When the (101̄1) facet of rhombohedral Nb₂Co₃Zn₂ [R3̄m] (10.7 Å thick layer) is calculated with PBEsol, the surface energy is 2.38 J/m².

We ran PBEsol on an ultrathin sheet of Nb₃Br₈ and found that its density of states within about 0.4 eV of the Fermi level is 0.258 states/eV per atom.

We ran PBEsol on Ta substituting for Y (3-fold site) in Y5Ir2Ga [Fmmm] (1 in 20) and found that its density of states within about 0.4 eV of the Fermi level is 0.930 states/eV per atom.

When the (100) facet of tetragonal Mg₅La₂Sc [I4/mmm] (12.5 Å thick layer) is calculated with MACE-MPA-0 (machine-learned potential) (remark: doubtful: the cell's symmetry or starting geometry may have kept it from a lower structure), the surface energy is 0.72 J/m².

When the (100) facet of monoclinic Nb₃Ni₅Sb₅ [C2] (4.6 Å thick layer) is calculated with PBEsol, the work function is 4.35 eV.

We ran GAM on the (010) facet of monoclinic Ge₃Te₄ [C2/m] (9.9 Å thick layer) (remark: doubtful: the cells may differ in a second way, such as a distortion that only some of them made, so their differences needn't come from the stated change) and found that its work function is 4.51 eV.

We ran HSE06 on the point defect P_Si (site 1 of 2) in monoclinic CsSiTe₃ [Cc] (1 of 8 replaced) (remark: doubtful) and found that its net spin moment of the cell is 0.000 μB and its largest spin moment on one atom is 0.000 μB.

We ran HSE06 on the point defect Sc_Sn⁰ in trigonal Sc₆Sn₂O [P3̄m1] (27-atom supercell, referenced to the pure elements) (remark: doubtful: it includes the strain energy of another functional's geometry) and found that its defect formation energy is 2.00 eV.

We ran r2SCAN on the (100) surface of CdHg2SeO6 [P-1] (11.9 Å film) and found that its surface energy is 0.75 J/m².

We ran PBEsol on MoRu3Ge4 [R3] and found that its energy of formation is -0.27 eV per atom.

We ran AM05 on KCl and found that its longitudinal speed of sound in a polycrystal is 3.857 km/s, its transverse speed of sound in a polycrystal is 2.204 km/s and its elastic Debye temperature is 229.2 K. Measurements on it find a longitudinal speed of sound of 3.945 km/s (rock salt, 295 K, Hill average from single-crystal elastic constants, ultrasonic pulse), a transverse speed of sound of 2.183 km/s (rock salt, single crystal, 297 K, Hill average of single-crystal elastic constants, resonance) and a Debye temperature of 230 K (sylvite).

When the point defect As_S (site 3 of 4) in trigonal Sn₅S₈Se₂ [P3̄m1] (1 of 24 replaced) is calculated with rVV10 (remark: doubtful), the net spin moment of the cell is 0.196 μB and the largest spin moment on one atom is 0.049 μB.